r2SCAN+U gives Cu$_3$Mn$_2$O$_8$ (space group P$\bar{1}$, no. 2) an effective mass of electrons at an angle of 12° to [011] of 2.2 m_e, an electron mass in a direction 12° away from the perpendicular to the b–c plane of 5.5 m_e and an effective mass of electrons at an angle of 15° to [01$\bar{1}$] of 9.9 m_e.
DFT-r2SCAN predicts that Ba2BiRuO6 (space group P63/mmc) has an electron effective mass in the ab plane of 6.2 m_e.
r2SCAN+rVV10 gives K2Na2HgAs2 (space group R-3m) an electron effective mass in the ab plane of 0.30 m_e and an electron effective mass along the c axis of 0.23 m_e.
r2SCAN+rVV10 gives YAlSe$_3$ (space group Cm, no. 8) an electron effective mass along [010] of 0.30 m_e, an effective electron mass at 6° to the ab-plane normal of 0.59 m_e and an effective mass of electrons at an angle of 6° to the crystallographic a axis of 4.3 m_e.